Formula; Space group; Case; Method; Remark; Result
the gas-phase dissociative electron attachment e⁻ + NClBr2 → NBr2⁻ (as loosely held pieces) + Cl; -; -; PBE0-D3(BJ)//ωB97X-D3(BJ); not checked against measurements; thermochemical threshold energy at 0 K -0.76 eV
p(2×2)-O/Ir(111) (0.25 ML, fcc hollow); -; Si atom (bonded to 2 H and 2 I, and to O of the surface) of intact adsorbed SiH2I2, adsorption density 0.98 nm⁻²; r²SCAN ΔSCF on r²SCAN+rVV10 geometries; "not checked against measurements; at best metastable, as a reacted form is lower"; "core-level Si 2p3/2 binding-energy shift (relative to Si bonded to 2 H and 2 I in gaseous SiH2I2, after adding the adsorbate-free surface's work function) -1.78 eV; initial-state part of the Si 2p3/2 shift (relative to Si bonded to 2 H and 2 I in gaseous SiH2I2, after adding the adsorbate-free surface's work function) 0.31 eV; final-state (screening) part of the Si 2p3/2 shift (relative to Si bonded to 2 H and 2 I in gaseous SiH2I2, after adding the adsorbate-free surface's work function) -2.09 eV"
Ru 3-mer on Si(111) with a complete CH3 termination of one CH3 on every top Si atom; -; -; r²SCAN+rVV10; "this method missed its lab check; reactions weren't searched for, so a lower one may exist"; energy of a form that breaks surface bonds, relative to the lowest intact form -5.77 eV
NH2/NH-terminated amorphous Si3N4 (4.3 NH2/nm², 4.3 NH/nm²); -; "reaction N-H* + Hf(MeCp)2Me2 → N-Hf(MeCp)2Me* + CH4 (Hf(MeCp)2Me2 = dimethylbis(methylcyclopentadienyl)hafnium) at a full inhibitor layer of acetylacetone (enol) (bound by Hacac + NH2* → C5H7O2* + NH3; 3.4 per nm²), less one molecule per cell,, 1.16 nm² of surface per supercell"; ωB97M-V//r²SCAN+rVV10; "not checked against measurements; its edge-sharing tetrahedra may be unusually reactive; one patch of a glass that a learned potential made; the slab has a lower form"; "transition-state energy (relative to the separated reactants) 1.53 eV; activation barrier (from the adsorbed state) 2.58 eV; shift of the transition-state energy by the inhibitor (inhibited less uninhibited surface, each at its best site) 1.34 eV; reaction energy (from the separated reactants to the separated products) -0.43 eV"
Nb/1H-MoS2 free-standing monolayer with two adjacent top-face S monovacancies (one Nb atom); -; deposited from above, final relaxed position, 79 atoms in the periodic sheet; HSE06+rVV10 on r²SCAN+rVV10 geometries; -; "highest filled level relative to the vacuum (on the atom's side) -5.56 eV; lowest empty level relative to the vacuum (on the atom's side) -4.53 eV"
gaseous InF3(PMe3); -; name: trifluoro(trimethylphosphine)indium; ωB97X-D3(BJ); -; "Hirshfeld charge on the In atom 0.65 e; Hirshfeld charge on each F atom -0.39 e; Hirshfeld charge on the trimethylphosphine ligand 0.51 e"
Si0.5Ge0.5(100)-(2×1), one H on each dimer atom, with 6.5 H nm⁻² subsequently substituted by Br; -; periodic surface cell, 1.23 nm² in area; r²SCAN+rVV10; "one random arrangement of the alloy; this method missed its lab check on level shifts"; "highest occupied level of the slab's upper half (relative to vacuum) -5.97 eV; lowest unoccupied level of the slab's upper half (relative to vacuum) -4.71 eV"
amorphous In-Ga-Zn oxide (In:Ga:Zn = 1:1:4); -; "O atom (bonded to 1 Ga and 2 Zn; 3.49 Å from the defect) at interstitial H (charge +1; as a hydroxyl; nearest metals Zn at 2.3 Å, Zn at 2.4 Å, Zn at 2.5 Å, Zn at 2.6 Å and In at 2.7 Å)"; r2SCAN; "such values missed their lab check; a learned potential made the glass"; "quadrupole coupling C_Q of ¹⁷O 5.24 MHz; field-gradient asymmetry η 0.55"
Cl at the Σ7 (111) twist grain boundary in fcc Cu; -; solute coverage 0.86 atoms/nm²; RPBE; the same calculation in r2SCAN missed its lab check; segregation energy from its most stable site in bulk Cu (negative if bound) (most stable site) -0.50 eV
initially clean m-ZrO2(-111) with an adsorbed HBr density of 1.5 × 10¹⁴ cm⁻²; -; periodic surface cell, 1.33 nm² in area; r²SCAN+rVV10; -; "mean Bader charge (added H bonded to 1 O) 0.60 e; mean H-O bond length (added H bonded to 1 O) 0.966 Å"
the reaction Rh(C2H4)2Cp(g) + 20 O3(g) → Rh(s) + 9 CO2(g) + 9/2 H2(g) + 20 O2(g) + 2 H2O(g); -; -; RPBE//rev-vdW-DF2; this method missed its lab check, putting depositions too far uphill; "electronic reaction energy -70.00 eV; reaction free energy with each gas at 1 bar (200 °C) -79.84 eV; reaction free energy with each gas at 1 bar (300 °C) -81.81 eV; reaction free energy with each gas at 1 bar (400 °C) -83.75 eV"
clean Ge(001)-2×1; -; band of the antisymmetric deformation of SiH3 bonded to Si (2 modes per cell) at the reacting site after the step Si2H6(g) → Si2H5* + H* (at neighbouring atoms of two dimers in one row (bare Ge and bare Ge)), 2.6 nm² cell; rev-vdW-DF2; the product may have lower forms; harmonic wavenumber (intensity-weighted mean) 896 cm-1
solid Rh2(C11H19N2)4 (C11H19N2 has SMILES CC(C)(C)c1cc(C(C)(C)C)[n-]n1); -; 2 formula units per primitive cell of the C2/c molecular crystal; r²SCAN+rVV10//rev-vdW-DF2; "the same calculation in rev-vdW-DF2 missed its lab check on differences between like compounds; melting and decomposition are ignored"; "log10 of the vapor pressure in Pa (25 °C) -13.7; log10 of the vapor pressure in Pa (250 °C) 0.0; log10 of the vapor pressure in Pa (300 °C) 1.6; log10 of the vapor pressure in Pa (350 °C) 2.9; sublimation temperature at a vapor pressure of 1 Torr 592 K"
wurtzite AlN co-doped with Ca on 2.08% of cation sites and O on 2.08% of anion sites; -; fully relaxed Al47CaN47O supercell, one special quasi-random structure; r²SCAN+rVV10; -; "density 3.273 g/cm³; effective polar phonon frequency (perpendicular to c) 670 cm-1; effective polar phonon frequency (along c) 607 cm-1"
Si/Ti-terminated Ti5Si3(0001) with one Ti atom 1.1 Å below the surface replaced by C; -; carbon relaxes away from the ideal site; rev-vdW-DF2; this method missed its lab check on pure metals; "substitution energy (C taken from gaseous CH4 minus 2 H2, Ti returned to solid Ti) 4.99 eV; segregation energy (from the like site 3.8 Å deep, negative if this site is favored) -0.02 eV"
gaseous Ga(CH2SiMe3)Cl; -; name: chloro(trimethylsilylmethyl)gallium; ωB97M-V//ωB97X-D3(BJ); not checked against measurements; adiabatic electron affinity 2.09 eV
tetragonal (P42/nmc) ZrO2 with Ge on 6.25% of the cation sites; -; clamped to the polar phase's (111) plane at +2% biaxial strain, in its own lowest orientation, one quasi-random Zr30Ge2O64 cell; LDA; not checked against measurements; mean optical permittivity 5.44
bond cleavage in isolated GeI⁻ to give Ge + I⁻; -; -; ωB97M-V//ωB97X-D3(BJ); "not checked against measurements; an atom's spin-orbit lowering may be too small"; dissociation energy at 0 K 1.31 eV
reaction MoI* + H* → Mo* + HI* on Si-terminated hexagonal MoSi2(10-11); -; -; r²SCAN+rVV10//rev-vdW-DF2; "the same calculation in rev-vdW-DF2 missed its lab check; the top lies below the separated reactants or products"; activation barrier from the separately adsorbed reactants 2.62 eV
amorphous In-Zn mixed oxide with a molar In-to-Zn ratio of 1:3; -; O atom (bonded to 1 In and 3 Zn at 1.94 to 2.19 Å), defect-free, melt-quenched sample 3; r2SCAN; "such values missed their lab check; a learned potential made the glass; the sign means little, as η is near 1"; "quadrupole coupling C_Q of ¹⁷O -1.07 MHz; field-gradient asymmetry η 0.98"
gas-phase dissociative ionization e⁻ + nBuOH → CH3CH2CH2CH2O⁺ (rearranged) + H + 2 e⁻; -; parent molecule: 1-butanol; r²SCAN-D4//ωB97X-D3(BJ); -; thermochemical threshold energy at 0 K 10.30 eV
W(CH2)(CH3)5/t-WSi2(112) (Si-terminated); -; -; optB88-vdW//rev-vdW-DF2; "the same calculation in rev-vdW-DF2 missed its lab check; some starts fell apart, so it may be short-lived"; formation energy (against W(s), CH4(g) and H2(g)) 5.77 eV
Pt (platinum); Fm-3m, #225; under (111)[1-10] shear, all other stress components relaxed; PBEsol; "the same calculation in r2SCAN missed its lab check; sensitive to the electronic smearing"; ideal shear strength (first peak of the true stress) 2.06 GPa
As-for-N substitution at the (10-10) 180° domain wall of wurtzite-structure AlN; -; zigzag IDB* wall, defect charge q = 0, A_wall = 185 Å² per defect; PBEsol on r²SCAN+rVV10 geometries; not checked against measurements; size of its energy difference between the two domains 0.000 eV